Simulation summary

neutral Mo atom interacting with a neutral Rh atom in vacuum, ΔE = E_pair − ΣE_atom, lowest electronic state identified by scalar-relativistic LDA (remark: not checked against measurements) -> interatomic potential energy U(r) at r = 0.3 Å 11090.7 eV, interatomic potential energy U(r) at r = 0.35 Å 7601.3 eV, interatomic potential energy U(r) at r = 0.4 Å 5292.3 eV, interatomic potential energy U(r) at r = 0.45 Å 3726.0 eV, interatomic potential energy U(r) at r = 0.5 Å 2711.3 eV, interatomic potential energy U(r) at r = 0.6 Å 1540.8 eV
an isolated pair of neutral H and Au atoms, lowest electronic state found, relative to the separate atoms by scalar-relativistic PBE0 (remark: not checked against measurements) -> interatomic potential energy U(r) at r = 0.07 Å 8519.5 eV, interatomic potential energy U(r) at r = 0.1 Å 4844.8 eV, interatomic potential energy U(r) at r = 0.125 Å 3307.0 eV, interatomic potential energy U(r) at r = 0.15 Å 2357.8 eV, interatomic potential energy U(r) at r = 0.2 Å 1306.7 eV, interatomic potential energy U(r) at r = 0.25 Å 798.2 eV
an isolated pair of neutral Ni and W atoms, lowest electronic state found, relative to the separate atoms by scalar-relativistic r²SCAN (remark: not checked against measurements; lacks spin-orbit coupling, which matters here) -> interatomic potential energy U(r) at r = 1.6 Å 3.866 eV, interatomic potential energy U(r) at r = 1.8 Å -0.425 eV, interatomic potential energy U(r) at r = 2 Å -1.788 eV
neutral O atom interacting with a neutral Pb atom in vacuum, ΔE = E_pair − ΣE_atom, lowest electronic state identified by scalar-relativistic ωB97M-V (remark: not checked against measurements) -> interatomic potential energy U(r) at r = 0.5 Å 1042.1 eV, interatomic potential energy U(r) at r = 0.6 Å 582.4 eV, interatomic potential energy U(r) at r = 0.7 Å 339.5 eV, interatomic potential energy U(r) at r = 0.8 Å 205.0 eV
neutral Ar atom interacting with a neutral Cr atom in vacuum, ΔE = E_pair − ΣE_atom, lowest electronic state identified by scalar-relativistic LDA (remark: not checked against measurements) -> interatomic potential energy U(r) at r = 1.1 Å 48.61 eV, interatomic potential energy U(r) at r = 1.2 Å 32.47 eV, interatomic potential energy U(r) at r = 1.3 Å 21.74 eV, interatomic potential energy U(r) at r = 1.4 Å 14.48 eV, interatomic potential energy U(r) at r = 1.5 Å 9.574 eV, interatomic potential energy U(r) at r = 1.6 Å 6.315 eV
neutral Be atom interacting with a neutral Ga atom in vacuum, ΔE = E_pair − ΣE_atom, lowest electronic state identified by scalar-relativistic MP2 (remark: not checked against measurements) -> interatomic potential energy U(r) at r = 0.35 Å 709.3 eV, interatomic potential energy U(r) at r = 0.4 Å 515.5 eV, interatomic potential energy U(r) at r = 0.45 Å 383.4 eV, interatomic potential energy U(r) at r = 0.5 Å 287.2 eV, interatomic potential energy U(r) at r = 0.6 Å 163.0 eV, interatomic potential energy U(r) at r = 0.7 Å 95.80 eV
neutral Tc atom interacting with a neutral Cd atom in vacuum, ΔE = E_pair − ΣE_atom, lowest electronic state identified by scalar-relativistic LDA (remark: not checked against measurements) -> interatomic potential energy U(r) at r = 1.4 Å 39.85 eV, interatomic potential energy U(r) at r = 1.5 Å 26.70 eV, interatomic potential energy U(r) at r = 1.6 Å 17.63 eV, interatomic potential energy U(r) at r = 1.8 Å 6.861 eV, interatomic potential energy U(r) at r = 2 Å 2.138 eV, interatomic potential energy U(r) at r = 2.2 Å 0.259 eV
neutral Be atom interacting with a neutral Mo atom in vacuum, ΔE = E_pair − ΣE_atom, lowest electronic state identified by scalar-relativistic Hartree-Fock (remark: not checked against measurements) -> interatomic potential energy U(r) at r = 0.8 Å 87.44 eV, interatomic potential energy U(r) at r = 0.9 Å 55.05 eV, interatomic potential energy U(r) at r = 1 Å 35.28 eV, interatomic potential energy U(r) at r = 1.1 Å 23.46 eV, interatomic potential energy U(r) at r = 1.2 Å 16.47 eV, interatomic potential energy U(r) at r = 1.3 Å 11.92 eV
neutral Ni atom interacting with a neutral Sn atom in vacuum, ΔE = E_pair − ΣE_atom, lowest electronic state identified by scalar-relativistic CCSD(T) (remark: not checked against measurements) -> interatomic potential energy U(r) at r = 1.5 Å 14.11 eV, interatomic potential energy U(r) at r = 1.6 Å 7.814 eV, interatomic potential energy U(r) at r = 1.8 Å 1.180 eV, interatomic potential energy U(r) at r = 2 Å -1.399 eV
an isolated pair of neutral Be and Cu atoms, lowest electronic state found, relative to the separate atoms by scalar-relativistic r²SCAN (remark: not checked against measurements) -> interatomic potential energy U(r) at r = 0.35 Å 655.0 eV, interatomic potential energy U(r) at r = 0.4 Å 468.1 eV, interatomic potential energy U(r) at r = 0.45 Å 344.2 eV, interatomic potential energy U(r) at r = 0.5 Å 256.6 eV, interatomic potential energy U(r) at r = 0.6 Å 144.2 eV, interatomic potential energy U(r) at r = 0.7 Å 81.84 eV
neutral Ga atom interacting with a neutral Tc atom in vacuum, ΔE = E_pair − ΣE_atom, lowest electronic state identified by scalar-relativistic r²SCAN (remark: not checked against measurements) -> interatomic potential energy U(r) at r = 0.3 Å 8435.9 eV, interatomic potential energy U(r) at r = 0.35 Å 5671.8 eV, interatomic potential energy U(r) at r = 0.4 Å 3923.2 eV, interatomic potential energy U(r) at r = 0.45 Å 2816.1 eV, interatomic potential energy U(r) at r = 0.5 Å 2071.0 eV, interatomic potential energy U(r) at r = 0.6 Å 1085.6 eV
neutral Ti atom interacting with a neutral Bi atom in vacuum, ΔE = E_pair − ΣE_atom, lowest electronic state identified by scalar-relativistic Hartree-Fock (remark: not checked against measurements; lacks spin-orbit coupling, which matters here) -> interatomic potential energy U(r) at r = 1.8 Å 11.13 eV, interatomic potential energy U(r) at r = 2 Å 5.654 eV, interatomic potential energy U(r) at r = 2.2 Å 2.637 eV, interatomic potential energy U(r) at r = 2.4 Å 1.129 eV
neutral Li atom interacting with a neutral In atom in vacuum, ΔE = E_pair − ΣE_atom, lowest electronic state identified by scalar-relativistic PBE0 (remark: not checked against measurements) -> interatomic potential energy U(r) at r = 2.4 Å -0.553 eV
neutral He atom interacting with a neutral Se atom in vacuum, ΔE = E_pair − ΣE_atom, lowest electronic state identified by scalar-relativistic MP2 (remark: not checked against measurements) -> interatomic potential energy U(r) at r = 0.3 Å 568.3 eV, interatomic potential energy U(r) at r = 0.35 Å 397.1 eV, interatomic potential energy U(r) at r = 0.4 Å 289.6 eV, interatomic potential energy U(r) at r = 0.45 Å 217.0 eV, interatomic potential energy U(r) at r = 0.5 Å 164.8 eV, interatomic potential energy U(r) at r = 0.6 Å 95.77 eV
neutral Mn atom interacting with a neutral Ga atom in vacuum, ΔE = E_pair − ΣE_atom, lowest electronic state identified by scalar-relativistic r²SCAN (remark: not checked against measurements) -> interatomic potential energy U(r) at r = 1.2 Å 38.40 eV, interatomic potential energy U(r) at r = 1.3 Å 24.18 eV, interatomic potential energy U(r) at r = 1.4 Å 15.10 eV, interatomic potential energy U(r) at r = 1.5 Å 9.299 eV, interatomic potential energy U(r) at r = 1.6 Å 5.538 eV, interatomic potential energy U(r) at r = 1.8 Å 1.518 eV
neutral F atom interacting with a neutral Zr atom in vacuum, ΔE = E_pair − ΣE_atom, lowest electronic state identified by scalar-relativistic LDA (remark: not checked against measurements) -> interatomic potential energy U(r) at r = 1 Å 43.15 eV, interatomic potential energy U(r) at r = 1.1 Å 23.77 eV, interatomic potential energy U(r) at r = 1.2 Å 11.43 eV, interatomic potential energy U(r) at r = 1.3 Å 3.378 eV, interatomic potential energy U(r) at r = 1.4 Å -1.734 eV, interatomic potential energy U(r) at r = 1.5 Å -4.847 eV
neutral Zn atom interacting with a neutral Se atom in vacuum, ΔE = E_pair − ΣE_atom, lowest electronic state identified by scalar-relativistic r²SCAN (remark: not checked against measurements) -> interatomic potential energy U(r) at r = 0.25 Å 10372.3 eV, interatomic potential energy U(r) at r = 0.3 Å 6835.5 eV, interatomic potential energy U(r) at r = 0.35 Å 4506.3 eV, interatomic potential energy U(r) at r = 0.4 Å 3096.6 eV, interatomic potential energy U(r) at r = 0.45 Å 2218.7 eV, interatomic potential energy U(r) at r = 0.5 Å 1619.9 eV
neutral Kr atom interacting with a neutral Ag atom in vacuum, ΔE = E_pair − ΣE_atom, lowest electronic state identified by scalar-relativistic LDA (remark: not checked against measurements) -> interatomic potential energy U(r) at r = 0.3 Å 10161.8 eV, interatomic potential energy U(r) at r = 0.35 Å 6873.7 eV, interatomic potential energy U(r) at r = 0.4 Å 4880.0 eV, interatomic potential energy U(r) at r = 0.45 Å 3438.7 eV, interatomic potential energy U(r) at r = 0.5 Å 2468.0 eV, interatomic potential energy U(r) at r = 0.6 Å 1381.5 eV
neutral K atom interacting with a neutral Y atom in vacuum, ΔE = E_pair − ΣE_atom, lowest electronic state identified by scalar-relativistic MP2 (remark: not checked against measurements) -> interatomic potential energy U(r) at r = 2.6 Å 1.219 eV, interatomic potential energy U(r) at r = 2.8 Å 0.831 eV, interatomic potential energy U(r) at r = 3 Å 0.611 eV
neutral K atom interacting with a neutral La atom in vacuum, ΔE = E_pair − ΣE_atom, lowest electronic state identified by scalar-relativistic CCSD(T) (remark: not checked against measurements) -> interatomic potential energy U(r) at r = 0.45 Å 2440.9 eV, interatomic potential energy U(r) at r = 0.5 Å 1818.8 eV, interatomic potential energy U(r) at r = 0.6 Å 1028.6 eV, interatomic potential energy U(r) at r = 0.7 Å 618.6 eV, interatomic potential energy U(r) at r = 0.8 Å 398.9 eV, interatomic potential energy U(r) at r = 0.9 Å 269.7 eV
neutral Sb atom interacting with a neutral I atom in vacuum, ΔE = E_pair − ΣE_atom, lowest electronic state identified by scalar-relativistic CCSD(T) (remark: not checked against measurements) -> interatomic potential energy U(r) at r = 0.8 Å 785.0 eV, interatomic potential energy U(r) at r = 0.9 Å 500.3 eV, interatomic potential energy U(r) at r = 1 Å 319.4 eV, interatomic potential energy U(r) at r = 1.1 Å 207.5 eV, interatomic potential energy U(r) at r = 1.2 Å 137.9 eV, interatomic potential energy U(r) at r = 1.3 Å 93.48 eV
neutral Zn atom interacting with a neutral Ba atom in vacuum, ΔE = E_pair − ΣE_atom, lowest electronic state identified by scalar-relativistic MP2 (remark: not checked against measurements) -> interatomic potential energy U(r) at r = 0.45 Å 3288.1 eV, interatomic potential energy U(r) at r = 0.5 Å 2363.2 eV, interatomic potential energy U(r) at r = 0.6 Å 1319.3 eV, interatomic potential energy U(r) at r = 0.7 Å 780.5 eV, interatomic potential energy U(r) at r = 0.8 Å 468.8 eV, interatomic potential energy U(r) at r = 0.9 Å 284.0 eV
neutral S atom interacting with a neutral Cs atom in vacuum, ΔE = E_pair − ΣE_atom, lowest electronic state identified by scalar-relativistic ωB97M-V (remark: not checked against measurements) -> interatomic potential energy U(r) at r = 2 Å 1.440 eV, interatomic potential energy U(r) at r = 2.2 Å -0.916 eV, interatomic potential energy U(r) at r = 2.4 Å -2.125 eV
an isolated pair of neutral Ag and Lu atoms, lowest electronic state found, relative to the separate atoms by scalar-relativistic MP2 (remark: not checked against measurements) -> interatomic potential energy U(r) at r = 2.4 Å -1.987 eV
neutral I atom interacting with a neutral Au atom in vacuum, ΔE = E_pair − ΣE_atom, lowest electronic state identified by scalar-relativistic LDA (remark: not checked against measurements) -> interatomic potential energy U(r) at r = 1.5 Å 33.70 eV, interatomic potential energy U(r) at r = 1.6 Å 20.23 eV, interatomic potential energy U(r) at r = 1.8 Å 5.642 eV, interatomic potential energy U(r) at r = 2 Å -0.468 eV, interatomic potential energy U(r) at r = 2.2 Å -2.771 eV, interatomic potential energy U(r) at r = 2.4 Å -3.372 eV
neutral Li atom interacting with a neutral Re atom in vacuum, ΔE = E_pair − ΣE_atom, lowest electronic state identified by scalar-relativistic CCSD(T) (remark: not checked against measurements; lacks spin-orbit coupling, which matters here; less sure, as one determinant describes the pair poorly) -> interatomic potential energy U(r) at r = 2.2 Å -0.037 eV
neutral N atom interacting with a neutral Ba atom in vacuum, ΔE = E_pair − ΣE_atom, lowest electronic state identified by scalar-relativistic CCSD(T) (remark: not checked against measurements; less sure, as one determinant describes the pair poorly) -> interatomic potential energy U(r) at r = 0.3 Å 2918.2 eV
neutral Ti atom interacting with a neutral Zn atom in vacuum, ΔE = E_pair − ΣE_atom, lowest electronic state identified by scalar-relativistic LDA (remark: not checked against measurements) -> interatomic potential energy U(r) at r = 1.1 Å 52.87 eV, interatomic potential energy U(r) at r = 1.2 Å 33.92 eV, interatomic potential energy U(r) at r = 1.3 Å 22.11 eV, interatomic potential energy U(r) at r = 1.4 Å 14.57 eV, interatomic potential energy U(r) at r = 1.5 Å 9.477 eV, interatomic potential energy U(r) at r = 1.6 Å 6.080 eV
neutral N atom interacting with a neutral Mg atom in vacuum, ΔE = E_pair − ΣE_atom, lowest electronic state identified by scalar-relativistic Hartree-Fock (remark: not checked against measurements) -> interatomic potential energy U(r) at r = 0.07 Å 10911.7 eV, interatomic potential energy U(r) at r = 0.1 Å 6483.3 eV, interatomic potential energy U(r) at r = 0.125 Å 4551.2 eV, interatomic potential energy U(r) at r = 0.15 Å 3358.2 eV, interatomic potential energy U(r) at r = 0.2 Å 2037.8 eV, interatomic potential energy U(r) at r = 0.25 Å 1345.4 eV
neutral I atom interacting with a neutral Os atom in vacuum, ΔE = E_pair − ΣE_atom, lowest electronic state identified by scalar-relativistic LDA (remark: not checked against measurements) -> interatomic potential energy U(r) at r = 0.9 Å 497.9 eV, interatomic potential energy U(r) at r = 1 Å 315.3 eV, interatomic potential energy U(r) at r = 1.1 Å 202.1 eV
neutral Y atom interacting with a neutral Pb atom in vacuum, ΔE = E_pair − ΣE_atom, lowest electronic state identified by scalar-relativistic MP2 (remark: not checked against measurements) -> interatomic potential energy U(r) at r = 0.35 Å 10790.0 eV, interatomic potential energy U(r) at r = 0.5 Å 3730.0 eV, interatomic potential energy U(r) at r = 0.6 Å 2053.9 eV, interatomic potential energy U(r) at r = 0.7 Å 1212.0 eV, interatomic potential energy U(r) at r = 0.8 Å 733.3 eV, interatomic potential energy U(r) at r = 0.9 Å 452.8 eV
neutral N atom interacting with a neutral Xe atom in vacuum, ΔE = E_pair − ΣE_atom, lowest electronic state identified by scalar-relativistic LDA (remark: not checked against measurements) -> interatomic potential energy U(r) at r = 1.1 Å 44.32 eV, interatomic potential energy U(r) at r = 1.2 Å 27.17 eV, interatomic potential energy U(r) at r = 1.3 Å 16.49 eV, interatomic potential energy U(r) at r = 1.4 Å 9.940 eV, interatomic potential energy U(r) at r = 1.5 Å 5.980 eV, interatomic potential energy U(r) at r = 1.6 Å 3.630 eV